transition-state theory on RPBE with PBEsol's prefactor predicts that an In monomer at a close-packed step on Rh(100) (remark: the same calculation in r2SCAN+rVV10 missed its lab check on barriers) has a jump rate per path over the step edge to the lower terrace at 25 °C of 550 s⁻¹, a jump rate per path over the step edge to the lower terrace at 100 °C of 52000 s⁻¹, a jump rate per path over the step edge to the lower terrace at 250 °C of 9.1e+06 s⁻¹ and a jump rate per path over the step edge to the lower terrace at 400 °C of 1.6e+08 s⁻¹.
transition-state theory on r²SCAN+rVV10 gives a single Mn adatom at an A step (with a square microfacet) of Al(111) (remark: this method missed its lab check on barriers; the adatom is metastable, as it's lower once it enters or rearranges the surface) a jump rate per path over the step edge to the lower terrace at 25 °C of 820000 s⁻¹, a jump rate per path over the step edge to the lower terrace at 100 °C of 1.7e+07 s⁻¹, a jump rate per path over the step edge to the lower terrace at 250 °C of 5.1e+08 s⁻¹ and a jump rate per path over the step edge to the lower terrace at 400 °C of 3.4e+09 s⁻¹.
transition-state theory on RPBE with r²SCAN+rVV10's prefactor gives a Fe monomer at a close-packed step on Ag(100) (remark: the same calculation in r2SCAN+rVV10 missed its lab check on barriers; the adatom is metastable, as it's lower once it enters or rearranges the surface) a jump rate per path over the step edge to the lower terrace at 25 °C of 20 s⁻¹, a jump rate per path over the step edge to the lower terrace at 100 °C of 3700 s⁻¹, a jump rate per path over the step edge to the lower terrace at 250 °C of 1.5e+06 s⁻¹ and a jump rate per path over the step edge to the lower terrace at 400 °C of 4.1e+07 s⁻¹.
transition-state theory on r²SCAN+rVV10 predicts that a lone Ni adatom at a square-microfaceted A step on Au(111) (remark: this method missed its lab check on barriers) has a jump rate per path over the step edge to the lower terrace at 25 °C of 650000 s⁻¹, a jump rate per path over the step edge to the lower terrace at 100 °C of 1.5e+07 s⁻¹, a jump rate per path over the step edge to the lower terrace at 250 °C of 5e+08 s⁻¹ and a jump rate per path over the step edge to the lower terrace at 400 °C of 3.5e+09 s⁻¹.
transition-state theory on r²SCAN+rVV10 predicts that one adsorbed nickel atom at a step with a triangular microfacet (B type) on the (111) surface of iridium (remark: this method missed its lab check on barriers; the search for paths was incomplete; a saddle lies slightly off the traced path) has a jump rate per path over the step edge to the lower terrace at 25 °C of 19000 s⁻¹, a jump rate per path over the step edge to the lower terrace at 100 °C of 840000 s⁻¹, a jump rate per path over the step edge to the lower terrace at 250 °C of 6.3e+07 s⁻¹ and a jump rate per path over the step edge to the lower terrace at 400 °C of 6.9e+08 s⁻¹.
transition-state theory on RPBE with PBEsol's prefactor predicts that a single Hf adatom at an A-type step on Hf(0001) (remark: the same calculation in r2SCAN+rVV10 missed its lab check on barriers; the slab's magnetism may be an artefact) has a jump rate per path over the step edge to the lower terrace at 25 °C of 3.5e-16 s⁻¹, a jump rate per path over the step edge to the lower terrace at 100 °C of 1.2e-10 s⁻¹, a jump rate per path over the step edge to the lower terrace at 250 °C of 0.00025 s⁻¹ and a jump rate per path over the step edge to the lower terrace at 400 °C of 0.80 s⁻¹.
transition-state theory on RPBE with PBEsol's prefactor predicts that an Au monomer at a close-packed step on V(110) (remark: the same calculation in r2SCAN+rVV10 missed its lab check on barriers; the program warned about an electronic state) has a jump rate per path over the step edge to the lower terrace at 25 °C of 5200 s⁻¹, a jump rate per path over the step edge to the lower terrace at 100 °C of 250000 s⁻¹, a jump rate per path over the step edge to the lower terrace at 250 °C of 2.1e+07 s⁻¹ and a jump rate per path over the step edge to the lower terrace at 400 °C of 2.5e+08 s⁻¹.
transition-state theory on r²SCAN+rVV10 with PBEsol's prefactor gives an In monomer at a close-packed step on Ta(110) (remark: this method missed its lab check on barriers; the program warned about an electronic state; the slab's magnetism may be an artefact) a jump rate per path over the step edge to the lower terrace at 25 °C of 31 s⁻¹, a jump rate per path over the step edge to the lower terrace at 100 °C of 4400 s⁻¹, a jump rate per path over the step edge to the lower terrace at 250 °C of 1.2e+06 s⁻¹ and a jump rate per path over the step edge to the lower terrace at 400 °C of 2.8e+07 s⁻¹.